{"formula": "reaction SiCH3* + H* → CH4* + Si* on Si-terminated ZrSi2(021) (axes c < a < b)", "xc": "r2SCAN+rVV10//rev-vdW-DF2", "remark": "the same calculation in rev-vdW-DF2 missed its lab check", "activation energy Ea (reference: reactants adsorbed separately) [eV]": 2.62}
{"formula": "CH3C* decomposition to CH2C* + H* on the Si termination of C49-TiSi2(021) in the a < c < b cell setting", "xc": "r2SCAN+rVV10//rev-vdW-DF2", "remark": "the same calculation in rev-vdW-DF2 missed its lab check", "forward activation barrier from the adsorbed reactant [eV]": 1.19}
{"formula": "amorphous Ta2O5 with 4.7 OH per nm²", "case": "reaction O-H* + Zr(NMe2)4 → O-Zr(NMe2)3* + HNMe2 (first ligand exchange), 1.27 nm² cell", "xc": "HSE06-D3(BJ)//r2SCAN+rVV10", "remark": "r2SCAN+rVV10 missed its lab check on barriers; a barrierless path may exist; a lower path may exist; one patch of a glass that a learned potential made", "energy barrier measured from the adsorbed state [eV]": 0.08, "transition-state energy relative to the separated reactants [eV]": -1.63, "reverse barrier height with respect to the products in their adsorbed state [eV]": 0.56}
{"formula": "aqueous protolytic equilibrium [V(H2O)6]²⁺ ⇄ [V(OH)(H2O)5]⁺ + H⁺", "xc": "PBE0-D3(BJ)/SMD//B3LYP-D4 with no outer waters and a literature proton hydration energy", "remark": "the same calculation in ωB97M-V/SMD missed its lab check; the method's mean absolute error on like measurements is 4.1 log units", "ionisation constant pKa at 25 °C": 12.8}